Simulation summary

Formula & Symmetry & Case & Method & Remark & Result \\
\hline
Ca3Ti2O7 & I4/mmm & holes & r2SCAN + SOC & - & Seebeck coefficient at room temperature and a carrier concentration of 1e+18 cm⁻³ 616 μV/K; Seebeck coefficient at room temperature and a carrier concentration of 1e+19 cm⁻³ 418 μV/K; Seebeck coefficient at room temperature and a carrier concentration of 1e+20 cm⁻³ 223 μV/K; Seebeck coefficient at room temperature and a carrier concentration of 1e+21 cm⁻³ 70 μV/K \\
LuCuO2 & P63/mmc & holes & HSE06 + SOC & - & Seebeck coefficient at room temperature and a carrier concentration of 1e+18 cm⁻³ 774 μV/K; Seebeck coefficient at room temperature and a carrier concentration of 1e+19 cm⁻³ 576 μV/K; Seebeck coefficient at room temperature and a carrier concentration of 1e+20 cm⁻³ 378 μV/K; Seebeck coefficient at room temperature and a carrier concentration of 1e+21 cm⁻³ 183 μV/K \\
CrB-type SrSi & Cmcm & electrons & r2SCAN + SOC & The undoped crystal's own electrons and holes change the coefficient by 10 μV/K or more up to 10²¹ per cm³ at 300 K, up to 10²¹ at 600 K and up to 10²¹ at 900 K, and the second set's often at heavier doping and lower temperature too. Those values, of which some even have their sign reversed, hang on the overlap, and on giving electrons and holes the same relaxation time. r2SCAN can close a real gap & Seebeck coefficient at room temperature and a carrier concentration of 1e+18 cm⁻³ 1 μV/K; Seebeck coefficient at room temperature and a carrier concentration of 1e+19 cm⁻³ 1 μV/K; Seebeck coefficient at room temperature and a carrier concentration of 1e+20 cm⁻³ 1 μV/K; Seebeck coefficient at room temperature and a carrier concentration of 1e+21 cm⁻³ -1 μV/K \\
Sr2BiScO6 & P21/c & holes & HSE06 + SOC & - & Seebeck coefficient at room temperature and a carrier concentration of 1e+18 cm⁻³ 770 μV/K; Seebeck coefficient at room temperature and a carrier concentration of 1e+19 cm⁻³ 572 μV/K; Seebeck coefficient at room temperature and a carrier concentration of 1e+20 cm⁻³ 377 μV/K; Seebeck coefficient at room temperature and a carrier concentration of 1e+21 cm⁻³ 192 μV/K \\
PbBi$_6$O$_4$(PO$_4$)$_4$ & #2 & electrons as charge carriers & r2SCAN + SOC & - & Seebeck coefficient at room temperature and a carrier concentration of 1e+18 cm⁻³ -602 μV/K; Seebeck coefficient at room temperature and a carrier concentration of 1e+19 cm⁻³ -405 μV/K; Seebeck coefficient at room temperature and a carrier concentration of 1e+20 cm⁻³ -214 μV/K; Seebeck coefficient at room temperature and a carrier concentration of 1e+21 cm⁻³ -60 μV/K \\
Nb2MoO8 & P1 & electrons & r2SCAN + SOC & - & Seebeck coefficient at room temperature and a carrier concentration of 1e+18 cm⁻³ -529 μV/K; Seebeck coefficient at room temperature and a carrier concentration of 1e+19 cm⁻³ -333 μV/K; Seebeck coefficient at room temperature and a carrier concentration of 1e+20 cm⁻³ -154 μV/K; Seebeck coefficient at room temperature and a carrier concentration of 1e+21 cm⁻³ -53 μV/K \\
ThNF & #166 & electrons as charge carriers & HSE06 + SOC & - & Seebeck coefficient at room temperature and a carrier concentration of 1e+18 cm⁻³ -626 μV/K; Seebeck coefficient at room temperature and a carrier concentration of 1e+19 cm⁻³ -428 μV/K; Seebeck coefficient at room temperature and a carrier concentration of 1e+20 cm⁻³ -230 μV/K; Seebeck coefficient at room temperature and a carrier concentration of 1e+21 cm⁻³ -56 μV/K \\
Cu$_2$ZnSiSe$_3$S & #8 & p-type transport & r2SCAN + SOC & The undoped crystal's own electrons and holes change the coefficient by 10 μV/K or more up to 10¹⁸ per cm³ at 900 K, and the second set's often at heavier doping and lower temperature too. Those values hang on the gap, and on giving electrons and holes the same relaxation time. r2SCAN usually makes a gap too narrow. HSE06 gives these bands a gap of 1.75 eV & Seebeck coefficient at room temperature and a carrier concentration of 1e+18 cm⁻³ 529 μV/K; Seebeck coefficient at room temperature and a carrier concentration of 1e+19 cm⁻³ 336 μV/K; Seebeck coefficient at room temperature and a carrier concentration of 1e+20 cm⁻³ 169 μV/K; Seebeck coefficient at room temperature and a carrier concentration of 1e+21 cm⁻³ 82 μV/K \\
Sc$_2$AlF$_9$ & #164 & electrons as charge carriers & HSE06 + SOC & - & Seebeck coefficient at room temperature and a carrier concentration of 1e+18 cm⁻³ -823 μV/K; Seebeck coefficient at room temperature and a carrier concentration of 1e+19 cm⁻³ -625 μV/K; Seebeck coefficient at room temperature and a carrier concentration of 1e+20 cm⁻³ -427 μV/K; Seebeck coefficient at room temperature and a carrier concentration of 1e+21 cm⁻³ -230 μV/K \\
ZnSnF$_6$ & #148 & p-type transport & r2SCAN + SOC & - & Seebeck coefficient at room temperature and a carrier concentration of 1e+18 cm⁻³ 795 μV/K; Seebeck coefficient at room temperature and a carrier concentration of 1e+19 cm⁻³ 597 μV/K; Seebeck coefficient at room temperature and a carrier concentration of 1e+20 cm⁻³ 399 μV/K; Seebeck coefficient at room temperature and a carrier concentration of 1e+21 cm⁻³ 200 μV/K \\
Sr$_2$Cu$_2$O$_5$ & #55 & p-type transport & r2SCAN + SOC & The undoped crystal's own electrons and holes change the coefficient by 10 μV/K or more up to 10²¹ per cm³ at 300 K, up to 10²¹ at 600 K and up to 10²¹ at 900 K, and the second set's often at heavier doping and lower temperature too. Those values, of which some even have their sign reversed, hang on the overlap, and on giving electrons and holes the same relaxation time. r2SCAN can close a real gap. HSE06 gives these bands a gap of 0.29 eV & Seebeck coefficient at room temperature and a carrier concentration of 1e+18 cm⁻³ -17 μV/K; Seebeck coefficient at room temperature and a carrier concentration of 1e+19 cm⁻³ -17 μV/K; Seebeck coefficient at room temperature and a carrier concentration of 1e+20 cm⁻³ -16 μV/K; Seebeck coefficient at room temperature and a carrier concentration of 1e+21 cm⁻³ 3 μV/K \\
natroxalate (Na$_2$C$_2$O$_4$) & - & p-type transport & r2SCAN + SOC & The holes are so heavy that they may hop rather than move in bands, which the calculation assumes & Seebeck coefficient at room temperature and a carrier concentration of 1e+18 cm⁻³ 834 μV/K; Seebeck coefficient at room temperature and a carrier concentration of 1e+19 cm⁻³ 635 μV/K; Seebeck coefficient at room temperature and a carrier concentration of 1e+20 cm⁻³ 437 μV/K; Seebeck coefficient at room temperature and a carrier concentration of 1e+21 cm⁻³ 237 μV/K \\
ordered Mg$_{0.5}$Zn$_{0.5}$Se & #33 & electrons as charge carriers & HSE06 + SOC & - & Seebeck coefficient at room temperature and a carrier concentration of 1e+18 cm⁻³ -273 μV/K; Seebeck coefficient at room temperature and a carrier concentration of 1e+19 cm⁻³ -106 μV/K; Seebeck coefficient at room temperature and a carrier concentration of 1e+20 cm⁻³ -27 μV/K \\
La$_6$CrO$_{12}$ & #148 & electrons as charge carriers & r2SCAN + SOC & The undoped crystal's own electrons and holes change the coefficient by 10 μV/K or more up to 10¹⁸ per cm³ at 600 K and up to 10²⁰ at 900 K, and the second set's often at heavier doping and lower temperature too. Those values, of which some even have their sign reversed, hang on the gap, and on giving electrons and holes the same relaxation time. r2SCAN usually makes a gap too narrow. HSE06 gives these bands a gap of 2.03 eV; The electrons are so heavy that they may hop rather than move in bands, which the calculation assumes & Seebeck coefficient at room temperature and a carrier concentration of 1e+18 cm⁻³ -774 μV/K; Seebeck coefficient at room temperature and a carrier concentration of 1e+19 cm⁻³ -575 μV/K; Seebeck coefficient at room temperature and a carrier concentration of 1e+20 cm⁻³ -377 μV/K; Seebeck coefficient at room temperature and a carrier concentration of 1e+21 cm⁻³ -177 μV/K \\
MoNiP$_8$ & #163 & electrons as charge carriers & r2SCAN + SOC & The undoped crystal's own electrons and holes change the coefficient by 10 μV/K or more up to 10²⁰ per cm³ at 300 K, up to 10²¹ at 600 K and up to 10²¹ at 900 K, and the second set's often at heavier doping and lower temperature too. Those values, of which some even have their sign reversed, hang on the overlap, and on giving electrons and holes the same relaxation time. r2SCAN can close a real gap. HSE06 gives these bands no gap & Seebeck coefficient at room temperature and a carrier concentration of 1e+18 cm⁻³ 10 μV/K; Seebeck coefficient at room temperature and a carrier concentration of 1e+19 cm⁻³ 9 μV/K; Seebeck coefficient at room temperature and a carrier concentration of 1e+20 cm⁻³ 1 μV/K; Seebeck coefficient at room temperature and a carrier concentration of 1e+21 cm⁻³ -32 μV/K \\
BaO7V2Zn & P21/c, #14 & electrons & r2SCAN + SOC & The electrons are so heavy that they may hop rather than move in bands, which the calculation assumes & Seebeck coefficient at room temperature and a carrier concentration of 1e+18 cm⁻³ -749 μV/K; Seebeck coefficient at room temperature and a carrier concentration of 1e+19 cm⁻³ -551 μV/K; Seebeck coefficient at room temperature and a carrier concentration of 1e+20 cm⁻³ -353 μV/K; Seebeck coefficient at room temperature and a carrier concentration of 1e+21 cm⁻³ -156 μV/K \\
SiP$_2$O$_7$ & #14 & electrons as charge carriers & r2SCAN + SOC & - & Seebeck coefficient at room temperature and a carrier concentration of 1e+18 cm⁻³ -405 μV/K; Seebeck coefficient at room temperature and a carrier concentration of 1e+19 cm⁻³ -214 μV/K; Seebeck coefficient at room temperature and a carrier concentration of 1e+20 cm⁻³ -69 μV/K \\
double perovskite Ba$_2$InSbO$_6$ & - & p-type transport & r2SCAN + SOC & - & Seebeck coefficient at room temperature and a carrier concentration of 1e+18 cm⁻³ 738 μV/K; Seebeck coefficient at room temperature and a carrier concentration of 1e+19 cm⁻³ 539 μV/K; Seebeck coefficient at room temperature and a carrier concentration of 1e+20 cm⁻³ 343 μV/K; Seebeck coefficient at room temperature and a carrier concentration of 1e+21 cm⁻³ 156 μV/K \\
HPC-Bi$_2$O$_3$ & - & p-type transport & HSE06 + SOC & - & Seebeck coefficient at room temperature and a carrier concentration of 1e+18 cm⁻³ 665 μV/K; Seebeck coefficient at room temperature and a carrier concentration of 1e+19 cm⁻³ 467 μV/K; Seebeck coefficient at room temperature and a carrier concentration of 1e+20 cm⁻³ 269 μV/K; Seebeck coefficient at room temperature and a carrier concentration of 1e+21 cm⁻³ 73 μV/K \\
C$_6$H$_6$CdINO$_3$ & #2 & electrons as charge carriers & r2SCAN + SOC & The electrons are so heavy that they may hop rather than move in bands, which the calculation assumes & Seebeck coefficient at room temperature and a carrier concentration of 1e+18 cm⁻³ -692 μV/K; Seebeck coefficient at room temperature and a carrier concentration of 1e+19 cm⁻³ -494 μV/K; Seebeck coefficient at room temperature and a carrier concentration of 1e+20 cm⁻³ -295 μV/K; Seebeck coefficient at room temperature and a carrier concentration of 1e+21 cm⁻³ -92 μV/K \\
La$_2$SiO$_5$ & #15 & electrons as charge carriers & r2SCAN + SOC & - & Seebeck coefficient at room temperature and a carrier concentration of 1e+18 cm⁻³ -467 μV/K; Seebeck coefficient at room temperature and a carrier concentration of 1e+19 cm⁻³ -273 μV/K; Seebeck coefficient at room temperature and a carrier concentration of 1e+20 cm⁻³ -108 μV/K; Seebeck coefficient at room temperature and a carrier concentration of 1e+21 cm⁻³ 2 μV/K \\
half-Heusler TiCoSb & #216 & electrons as charge carriers & HSE06 + SOC & - & Seebeck coefficient at room temperature and a carrier concentration of 1e+18 cm⁻³ -643 μV/K; Seebeck coefficient at room temperature and a carrier concentration of 1e+19 cm⁻³ -445 μV/K; Seebeck coefficient at room temperature and a carrier concentration of 1e+20 cm⁻³ -250 μV/K; Seebeck coefficient at room temperature and a carrier concentration of 1e+21 cm⁻³ -89 μV/K \\
ordered GaSb$_{0.125}$As$_{0.875}$ & #216 & p-type transport & r2SCAN + SOC & The undoped crystal's own electrons and holes change the coefficient by 10 μV/K or more up to 10¹⁸ per cm³ at 600 K and up to 10¹⁹ at 900 K, and the second set's often at heavier doping and lower temperature too. Those values, of which some even have their sign reversed, hang on the gap, and on giving electrons and holes the same relaxation time. r2SCAN usually makes a gap too narrow. HSE06 gives these bands a gap of 0.83 eV & Seebeck coefficient at room temperature and a carrier concentration of 1e+18 cm⁻³ 419 μV/K; Seebeck coefficient at room temperature and a carrier concentration of 1e+19 cm⁻³ 229 μV/K; Seebeck coefficient at room temperature and a carrier concentration of 1e+20 cm⁻³ 88 μV/K; Seebeck coefficient at room temperature and a carrier concentration of 1e+21 cm⁻³ 35 μV/K \\
ZnSnAsP & #24 & electrons as charge carriers & HSE06 + SOC & - & Seebeck coefficient at room temperature and a carrier concentration of 1e+18 cm⁻³ -179 μV/K; Seebeck coefficient at room temperature and a carrier concentration of 1e+19 cm⁻³ -57 μV/K; Seebeck coefficient at room temperature and a carrier concentration of 1e+20 cm⁻³ -73 μV/K \\
IrN2 & P21/c & electrons & r2SCAN + SOC & The undoped crystal's own electrons and holes change the coefficient by 10 μV/K or more up to 10¹⁹ per cm³ at 600 K and up to 10²⁰ at 900 K, and the second set's often at heavier doping and lower temperature too. Those values, of which some even have their sign reversed, hang on the gap, and on giving electrons and holes the same relaxation time. r2SCAN usually makes a gap too narrow. HSE06 gives these bands a gap of 1.10 eV & Seebeck coefficient at room temperature and a carrier concentration of 1e+18 cm⁻³ -668 μV/K; Seebeck coefficient at room temperature and a carrier concentration of 1e+19 cm⁻³ -470 μV/K; Seebeck coefficient at room temperature and a carrier concentration of 1e+20 cm⁻³ -274 μV/K; Seebeck coefficient at room temperature and a carrier concentration of 1e+21 cm⁻³ -101 μV/K \\
YAgSeS & #4 & p-type transport & r2SCAN + SOC & - & Seebeck coefficient at room temperature and a carrier concentration of 1e+18 cm⁻³ 424 μV/K; Seebeck coefficient at room temperature and a carrier concentration of 1e+19 cm⁻³ 232 μV/K; Seebeck coefficient at room temperature and a carrier concentration of 1e+20 cm⁻³ 81 μV/K; Seebeck coefficient at room temperature and a carrier concentration of 1e+21 cm⁻³ 34 μV/K \\
Cu$_3$NbSe$_3$S & #160 & p-type transport & HSE06 + SOC & - & Seebeck coefficient at room temperature and a carrier concentration of 1e+18 cm⁻³ 449 μV/K; Seebeck coefficient at room temperature and a carrier concentration of 1e+19 cm⁻³ 258 μV/K; Seebeck coefficient at room temperature and a carrier concentration of 1e+20 cm⁻³ 130 μV/K; Seebeck coefficient at room temperature and a carrier concentration of 1e+21 cm⁻³ 64 μV/K \\
epsilon-HfH2 & I4/mmm & electrons & r2SCAN + SOC & The undoped crystal's own electrons and holes change the coefficient by 10 μV/K or more up to 10²¹ per cm³ at 300 K, up to 10²¹ at 600 K and up to 10²¹ at 900 K, and the second set's often at heavier doping and lower temperature too. Those values hang on the overlap, and on giving electrons and holes the same relaxation time. r2SCAN can close a real gap. HSE06 gives these bands no gap & Seebeck coefficient at room temperature and a carrier concentration of 1e+18 cm⁻³ -5 μV/K; Seebeck coefficient at room temperature and a carrier concentration of 1e+19 cm⁻³ -5 μV/K; Seebeck coefficient at room temperature and a carrier concentration of 1e+20 cm⁻³ -5 μV/K; Seebeck coefficient at room temperature and a carrier concentration of 1e+21 cm⁻³ -6 μV/K \\
Ba$_2$CuO$_2$Br & #166 & p-type transport & HSE06 + SOC & The holes are so heavy that they may hop rather than move in bands, which the calculation assumes & Seebeck coefficient at room temperature and a carrier concentration of 1e+18 cm⁻³ 818 μV/K; Seebeck coefficient at room temperature and a carrier concentration of 1e+19 cm⁻³ 620 μV/K; Seebeck coefficient at room temperature and a carrier concentration of 1e+20 cm⁻³ 422 μV/K; Seebeck coefficient at room temperature and a carrier concentration of 1e+21 cm⁻³ 221 μV/K \\
LaYS2F2 & P4mm & holes & r2SCAN + SOC & - & Seebeck coefficient at room temperature and a carrier concentration of 1e+18 cm⁻³ 599 μV/K; Seebeck coefficient at room temperature and a carrier concentration of 1e+19 cm⁻³ 402 μV/K; Seebeck coefficient at room temperature and a carrier concentration of 1e+20 cm⁻³ 221 μV/K; Seebeck coefficient at room temperature and a carrier concentration of 1e+21 cm⁻³ 88 μV/K \\
Cu$_3$PS$_4$ & #121 & electrons as charge carriers & HSE06 + SOC & - & Seebeck coefficient at room temperature and a carrier concentration of 1e+18 cm⁻³ -499 μV/K; Seebeck coefficient at room temperature and a carrier concentration of 1e+19 cm⁻³ -304 μV/K; Seebeck coefficient at room temperature and a carrier concentration of 1e+20 cm⁻³ -133 μV/K; Seebeck coefficient at room temperature and a carrier concentration of 1e+21 cm⁻³ -47 μV/K \\
CsLaNb$_2$O$_7$ & #123 & electrons as charge carriers & HSE06 + SOC & - & Seebeck coefficient at room temperature and a carrier concentration of 1e+18 cm⁻³ -490 μV/K; Seebeck coefficient at room temperature and a carrier concentration of 1e+19 cm⁻³ -293 μV/K; Seebeck coefficient at room temperature and a carrier concentration of 1e+20 cm⁻³ -121 μV/K; Seebeck coefficient at room temperature and a carrier concentration of 1e+21 cm⁻³ -20 μV/K \\